DFT results

* methylated amorphous SiO2 (a model of SiOCH), with 2.8 Si-CH3 and 1.4 OH per nm², carrying the product of O-H* + Ru(acac)2(CO)2 → O-Ru(acac)(CO)2* + Hacac, H2 adsorbed, supercell area of 1.45 nm²: transition-state theory on optB88-vdW//r2SCAN+rVV10 (remark: not checked against measurements; one patch of a glass that a learned potential made; the slab may have a lower form) log10 of the first-order rate constant for molecular desorption in s⁻¹ at 150 °C 12.5
* OH-terminated a-HfO₂ (6.7 groups/nm²) following O–H* + Mo[NC(CH3)3]2[N(CH3)2]2(g) → O–Mo[NC(CH3)3]2[N(CH3)2]* + HN(CH3)2(g), reaction Mo(NtBu)2(NMe2)* + H2 → MoH(NtBu)(NHtBu)(NMe2)*, in-plane cell area 2.39 nm², pressure of the gas 10 Pa: transition-state theory on ωB97M-V//r2SCAN+rVV10 (remark: not checked against measurements; one patch of a glass that a learned potential made; other bonds change too; the product can fall back, so it assumes a further step that takes 1 s; the reference surface relaxed to a lower form; with estimated vibrations) log10 of the net rate per site in s⁻¹ at 150 °C, for this reaction in the absence of competing ones -14.8, log10 of the net rate per site in s⁻¹ at 250 °C, for this reaction in the absence of competing ones -12.2, log10 of the net rate per site in s⁻¹ at 350 °C, for this reaction in the absence of competing ones -12.0, log10 of the net rate per site in s⁻¹ at 450 °C, for this reaction in the absence of competing ones -12.0